Crystal  Case  Method  Tungsten–chlorine bond length [angstrom]  W–oxo bond length [angstrom]  Shortest W–O(hydroxide) distance [angstrom]  Length of the longest tungsten–hydroxide bond [angstrom]
[WOCl2(OH)3]²⁻ in aqueous solution  S = 1/2 state in an octahedral environment  B3LYP-D4/C-PCM with no outer waters  2.565  1.755  1.984  2.036